Calculated properties

SrSn2Se3 in #26 / PET-OMAD-S (machine-learned potential) / Voigt–Reuss–Hill shear modulus 20.12 GPa / VRH Young's modulus 51.42 GPa / Poisson's ratio ν_H in the Hill approximation 0.278 / polycrystalline longitudinal sound velocity 3.385 km/s / speed of sound (shear waves, polycrystal) 1.877 km/s / Debye temperature from elastic wave velocities 206.9 K
SrCuInSe3 in #63 / PET-OMat-S (machine-learned potential) / Voigt–Reuss–Hill shear modulus 10.06 GPa / VRH Young's modulus 28.06 GPa / highest zone-center phonon frequency of the computed cell 175.9 cm⁻¹ / Poisson's ratio ν_H in the Hill approximation 0.394 / polycrystalline longitudinal sound velocity 3.155 km/s / speed of sound (shear waves, polycrystal) 1.320 km/s
K2NaNbO4 in I-4 / DFT-PBEsol / Voigt–Reuss–Hill shear modulus 10.00 GPa / VRH Young's modulus 27.18 GPa / single-crystal elastic constant C11 63.22 GPa / single-crystal elastic constant C12 27.34 GPa / single-crystal elastic constant C13 33.19 GPa
Hf2ZnC in #194 / PET-MAD-S 1.6 (machine-learned potential) / Voigt–Reuss–Hill shear modulus 77.63 GPa / VRH Young's modulus 192.0 GPa / single-crystal elastic constant C11 273.3 GPa / single-crystal elastic constant C12 64.59 GPa / single-crystal elastic constant C13 59.60 GPa / single-crystal elastic constant C33 193.4 GPa
FrZnI3 in Cmc21 / PET-MAD-S 1.6+D3(BJ) (machine-learned potential) / Voigt–Reuss–Hill shear modulus 6.53 GPa / VRH Young's modulus 16.33 GPa / Poisson's ratio ν_H in the Hill approximation 0.250 / polycrystalline longitudinal sound velocity 1.927 km/s / speed of sound (shear waves, polycrystal) 1.113 km/s / Debye temperature from elastic wave velocities 105.7 K
SrYAgSe3 in #11 / SevenNet-l3i5 (machine-learned potential) / Voigt–Reuss–Hill shear modulus 21.40 GPa / VRH Young's modulus 55.46 GPa / Poisson's ratio ν_H in the Hill approximation 0.296 / polycrystalline longitudinal sound velocity 3.702 km/s / speed of sound (shear waves, polycrystal) 1.994 km/s / Debye temperature from elastic wave velocities 221.4 K
Zr3Ni4Bi2Sb2 in I-42m / SevenNet-0 (machine-learned potential) / Voigt–Reuss–Hill shear modulus 35.86 GPa / VRH Young's modulus 96.75 GPa / single-crystal elastic constant C11 176.5 GPa / single-crystal elastic constant C12 76.67 GPa / single-crystal elastic constant C13 74.90 GPa / single-crystal elastic constant C33 157.8 GPa
SrMoF6 in #225 / MACE-MPA-0 (machine-learned potential) / Voigt–Reuss–Hill shear modulus 20.42 GPa / VRH Young's modulus 53.81 GPa / single-crystal elastic constant C11 120.1 GPa / single-crystal elastic constant C12 13.58 GPa / single-crystal elastic constant C44 9.34 GPa / Poisson's ratio ν_H in the Hill approximation 0.317
AuNbS3 in #11 / rVV10 / Voigt–Reuss–Hill shear modulus 15.44 GPa / VRH Young's modulus 41.73 GPa / Poisson's ratio ν_H in the Hill approximation 0.352
Sc4Cu4Al4In3Sn in #71 / MACE-MPA-0 (machine-learned potential) / Voigt–Reuss–Hill shear modulus 47.62 GPa / VRH Young's modulus 119.1 GPa / highest zone-center phonon frequency of the computed cell 290.3 cm⁻¹ / ScCuAlSn–ScCuAlIn mixing energy (Pmmm endmembers as reference) -1.311 meV/atom / Poisson's ratio ν_H in the Hill approximation 0.250 / polycrystalline longitudinal sound velocity 4.970 km/s
ordered TiRhAs0.5P0.5 in #115 / DFT-r2SCAN / Voigt–Reuss–Hill shear modulus 63.42 GPa / VRH Young's modulus 170.0 GPa / TiRhAs–TiRhP mixing energy (F-43m endmembers as reference) 4.856 meV/atom / Poisson's ratio ν_H in the Hill approximation 0.341 / polycrystalline longitudinal sound velocity 6.140 km/s / speed of sound (shear waves, polycrystal) 3.020 km/s
Ag7Cu3 in #123 / PET-MAD-S 1.6 (machine-learned potential) / Voigt–Reuss–Hill shear modulus 32.64 GPa / VRH Young's modulus 87.84 GPa / single-crystal elastic constant C11 136.8 GPa / single-crystal elastic constant C12 61.01 GPa / single-crystal elastic constant C13 86.75 GPa / single-crystal elastic constant C33 111.2 GPa
AgTeCl6 in #225 / PET-MAD-S 1.6 (machine-learned potential) / Voigt–Reuss–Hill shear modulus 8.51 GPa / VRH Young's modulus 23.51 GPa / single-crystal elastic constant C11 56.37 GPa / single-crystal elastic constant C12 21.57 GPa / single-crystal elastic constant C44 5.03 GPa / highest zone-center phonon frequency of the computed cell 278.9 cm⁻¹
BaSrUNiO6 in #216 / DFT-PBEsol / Voigt–Reuss–Hill shear modulus 53.24 GPa / VRH Young's modulus 141.0 GPa / highest zone-center phonon frequency of the computed cell 718.1 cm⁻¹ / Poisson's ratio ν_H in the Hill approximation 0.324 / polycrystalline longitudinal sound velocity 5.223 km/s / speed of sound (shear waves, polycrystal) 2.666 km/s
Ba3Zn2NiO6 in #5 / rigid-ion Morse (force field) / Voigt–Reuss–Hill shear modulus 28.81 GPa / VRH Young's modulus 76.74 GPa / highest zone-center phonon frequency of the computed cell 712.7 cm⁻¹ / BaZnO2–BaNiO2 mixing energy (P3121 endmembers as reference) -0.025 meV/atom / Poisson's ratio ν_H in the Hill approximation 0.332 / polycrystalline longitudinal sound velocity 4.506 km/s
HfPdNi in #107 / PET-OMat-S (machine-learned potential) / Voigt–Reuss–Hill shear modulus 45.68 GPa / VRH Young's modulus 124.7 GPa / single-crystal elastic constant C11 183.4 GPa / single-crystal elastic constant C12 150.8 GPa / single-crystal elastic constant C13 121.2 GPa / single-crystal elastic constant C33 237.7 GPa
ordered Cd0.2Hg0.4Zn0.4Se in #119 / Stillinger-Weber (force field) / Voigt–Reuss–Hill shear modulus 24.21 GPa / VRH Young's modulus 63.67 GPa / single-crystal elastic constant C11 98.62 GPa / single-crystal elastic constant C12 33.86 GPa / single-crystal elastic constant C13 42.84 GPa / single-crystal elastic constant C33 80.91 GPa
InGa3N2As2 in R3m / DFT-r2SCAN / Voigt–Reuss–Hill shear modulus 44.40 GPa / VRH Young's modulus 114.5 GPa / single-crystal elastic constant C11 143.6 GPa / single-crystal elastic constant C12 57.74 GPa / single-crystal elastic constant C13 51.38 GPa / single-crystal elastic constant C33 219.6 GPa
Ti5In6 in Immm / PET-OMat-S (machine-learned potential) / Voigt–Reuss–Hill shear modulus 32.85 GPa / VRH Young's modulus 87.08 GPa / Poisson's ratio ν_H in the Hill approximation 0.326 / polycrystalline longitudinal sound velocity 4.285 km/s / speed of sound (shear waves, polycrystal) 2.179 km/s / Debye temperature from elastic wave velocities 266.7 K
RbCdSbBr5Cl in #1 / DFT-PBEsol / Voigt–Reuss–Hill shear modulus 4.45 GPa / VRH Young's modulus 11.85 GPa / highest zone-center phonon frequency of the computed cell 212.6 cm⁻¹ / RbCdSbCl6–RbCdSbBr6 mixing energy (P312 endmembers as reference) -0.423 meV/atom / Poisson's ratio ν_H in the Hill approximation 0.331 / polycrystalline longitudinal sound velocity 2.143 km/s
ordered Cs0.5K0.5HBr2 in #97 / PET-MAD-S 1.6 (machine-learned potential) / Voigt–Reuss–Hill shear modulus 5.38 GPa / VRH Young's modulus 14.08 GPa / highest zone-center phonon frequency of the computed cell 817.7 cm⁻¹ / KHBr2–CsHBr2 mixing energy (I4/mcm endmembers as reference) 15.11 meV/atom / Poisson's ratio ν_H in the Hill approximation 0.310
Ti4Mn4VFe3Al4 in #215 / MACE-MPA-0 (machine-learned potential) / Voigt–Reuss–Hill shear modulus 86.74 GPa / VRH Young's modulus 214.3 GPa / highest zone-center phonon frequency of the computed cell 345.8 cm⁻¹ / Poisson's ratio ν_H in the Hill approximation 0.235 / polycrystalline longitudinal sound velocity 6.533 km/s / speed of sound (shear waves, polycrystal) 3.843 km/s
Hf2ZrNi4Ge2Si2 in Imm2 / PET-OMat-S (machine-learned potential) / Voigt–Reuss–Hill shear modulus 88.42 GPa / VRH Young's modulus 224.0 GPa / highest zone-center phonon frequency of the computed cell 395.7 cm⁻¹ / Zr3Ni4Ge2Si2–Hf3Ni4Ge2Si2 mixing energy (Immm endmembers as reference) 6.354 meV/atom / Poisson's ratio ν_H in the Hill approximation 0.267 / polycrystalline longitudinal sound velocity 5.508 km/s
La3BiIn4O12 in #6 / MACE-MPA-0 (machine-learned potential) / Voigt–Reuss–Hill shear modulus 54.43 GPa / VRH Young's modulus 144.1 GPa / highest zone-center phonon frequency of the computed cell 558.1 cm⁻¹ / BiInO3–LaInO3 mixing energy (Pnma endmembers as reference) 1.119 meV/atom / Poisson's ratio ν_H in the Hill approximation 0.324 / polycrystalline longitudinal sound velocity 5.318 km/s
In5N2P2Sb in #119 / PET-OMAD-S (machine-learned potential) / Voigt–Reuss–Hill shear modulus 25.89 GPa / VRH Young's modulus 69.76 GPa / single-crystal elastic constant C11 112.8 GPa / single-crystal elastic constant C12 53.25 GPa / single-crystal elastic constant C13 63.34 GPa / single-crystal elastic constant C33 98.46 GPa
La2YGa6 in #166 / SevenNet-0 (machine-learned potential) / Voigt–Reuss–Hill shear modulus 18.51 GPa / VRH Young's modulus 50.97 GPa / highest zone-center phonon frequency of the computed cell 231.3 cm⁻¹ / LaGa2–YGa2 mixing energy (P6/mmm endmembers as reference) 5.863 meV/atom / Poisson's ratio ν_H in the Hill approximation 0.377 / polycrystalline longitudinal sound velocity 3.868 km/s
ordered Hf3.5Ti0.5MoIr3 in #5 / MACE-MPA-0 (machine-learned potential) / Voigt–Reuss–Hill shear modulus 73.60 GPa / VRH Young's modulus 195.9 GPa / highest zone-center phonon frequency of the computed cell 208.2 cm⁻¹ / Ti4MoIr3–Hf4MoIr3 mixing energy (I4/mmm endmembers as reference) 12.78 meV/atom / Poisson's ratio ν_H in the Hill approximation 0.331 / polycrystalline longitudinal sound velocity 4.280 km/s
Ag5Cu in #38 / PET-MAD-S 1.6 (machine-learned potential) / Voigt–Reuss–Hill shear modulus 31.70 GPa / VRH Young's modulus 85.29 GPa / Poisson's ratio ν_H in the Hill approximation 0.345 / polycrystalline longitudinal sound velocity 3.640 km/s / speed of sound (shear waves, polycrystal) 1.769 km/s / Debye temperature from elastic wave velocities 232.6 K
Ga2Te2Se in #9 / PET-OMat-S+D3(BJ) (machine-learned potential) / Voigt–Reuss–Hill shear modulus 18.93 GPa / VRH Young's modulus 46.51 GPa / highest zone-center phonon frequency of the computed cell 262.8 cm⁻¹ / Ga2Se3–Ga2Te3 mixing energy (Cc endmembers as reference) 2.211 meV/atom / Poisson's ratio ν_H in the Hill approximation 0.229 / polycrystalline longitudinal sound velocity 3.145 km/s
Sc3Ru2Ni in #123 / DFT-PBEsol / Voigt–Reuss–Hill shear modulus 62.05 GPa / VRH Young's modulus 162.5 GPa / single-crystal elastic constant C11 255.3 GPa / single-crystal elastic constant C12 88.99 GPa / single-crystal elastic constant C13 86.58 GPa / single-crystal elastic constant C33 242.9 GPa
Au3Bi5Sb in P31m / PET-OMat-S (machine-learned potential) / Voigt–Reuss–Hill shear modulus 12.11 GPa / VRH Young's modulus 34.00 GPa / single-crystal elastic constant C11 79.81 GPa / single-crystal elastic constant C12 44.30 GPa / single-crystal elastic constant C13 51.53 GPa / single-crystal elastic constant C33 77.01 GPa
SrPtZn in #129 / PET-MAD-S 1.6 (machine-learned potential) / Voigt–Reuss–Hill shear modulus 24.07 GPa / VRH Young's modulus 63.15 GPa / single-crystal elastic constant C11 92.24 GPa / single-crystal elastic constant C12 29.89 GPa / single-crystal elastic constant C13 47.86 GPa / single-crystal elastic constant C33 68.14 GPa